Computed values

Compound & Space group & Theory & CIELAB lightness L* & CIELAB a* & CIELAB yellow-blue coordinate b* & Chroma in the CIE L*a*b* colour space \\
\hline
monoclinic Zn$_2$Cu$_8$Si & C2/m & r2SCAN & 85 & 7 & 17 & 19 \\
orthorhombic GaAu$_2$Mg$_8$ & Immm & r2SCAN & 88 & -2 & -2 & 2 \\
tetragonal Zn$_4$IrZr$_5$ & P4/mmm & r2SCAN & 80 & -2 & 5 & 5 \\
YMg2Ga & P4/mmm & r2SCAN & 82 & -3 & 1 & 4 \\
orthorhombic Al$_2$Mg$_5$ & Ibam & r2SCAN & 93 & -1 & -1 & 1 \\
Nb2V3Rh & P63/mmc & r2SCAN & 83 & -1 & 2 & 2 \\
orthorhombic GaCu$_2$Ba & Pmmn & r2SCAN & 82 & -5 & 15 & 16 \\
orthorhombic In$_4$AuS$_3$ & Pmmn & r2SCAN+rVV10 & 67 & -1 & 0.00 & 1 \\
orthorhombic Pt$_8$Ca$_2$P & Amm2 & r2SCAN & 82 & 0.00 & 4 & 4 \\
RhZnIn2 & P63/mmc & r2SCAN & 77 & -3 & 3 & 4 \\
tetragonal Zn$_8$Au$_5$Rh & I$\bar{4}$ & r2SCAN & 90 & 1 & 2 & 3 \\
YbZn13 & Fm-3c & r2SCAN & 87 & 0.00 & -2 & 2 \\
cubic IrFe$_2$Si & F$\bar{4}$3m & r2SCAN & 83 & -4 & 14 & 15 \\
tetragonal VNb$_2$Si$_2$ & P4/mbm & r2SCAN & 77 & 0.00 & 3 & 3 \\
La2Ni4SnP3 & P-4m2 & r2SCAN & 73 & 1 & 3 & 3 \\
Ba2Ga7Si & P-4m2 & r2SCAN & 81 & 1 & -3 & 3 \\
orthorhombic InZn$_5$Y$_6$ & Immm & r2SCAN & 77 & 0.00 & 0.00 & 0.00 \\
monoclinic Zn$_3$Ag$_2$Cu$_2$ & C2/m & r2SCAN & 87 & 6 & 12 & 14 \\
monoclinic Ir$_3$NiGe$_4$ & Pm & r2SCAN & 73 & 1 & 1 & 1 \\
rhombohedral AuPt$_2$PdSc$_4$ & R$\bar{3}$m & r2SCAN & 72 & 5 & 32 & 32 \\
orthorhombic FeMn$_2$B$_2$ & Cmmm & r2SCAN & 79 & 1 & 6 & 6 \\
cubic Pt$_2$B & Fm$\bar{3}$m & r2SCAN & 79 & 0.00 & -2 & 2 \\
hexagonal Al$_2$Ni$_3$ & P6$_3$/mmc & r2SCAN & 84 & 2 & 7 & 7 \\
Y3NiHg2In3 & P-62m & r2SCAN & 74 & 5 & -3 & 6 \\
IrCuIn4 & I4/mcm & r2SCAN & 78 & 7 & 7 & 9 \\
monoclinic SnZn$_2$Au & Cm & r2SCAN & 88 & 0.00 & 2 & 2 \\
monoclinic Al$_2$Pd$_8$Te & C2/m & r2SCAN & 79 & 0.00 & 6 & 6 \\
Ce3Ga & Pm-3m & r2SCAN & 85 & -2 & 4 & 5 \\
monoclinic RuLaCa$_2$C$_4$ & C2/m & r2SCAN & 69 & -4 & -1 & 4 \\
tetragonal NiScC & P4$_2$/mmc & r2SCAN & 73 & 1 & 1 & 2 \\
Cr5Pt3 & Cmmm & r2SCAN & 78 & 0.00 & -5 & 5 \\
orthorhombic AuPt$_2$Mg$_8$ & Immm & r2SCAN & 81 & 11 & -1 & 11 \\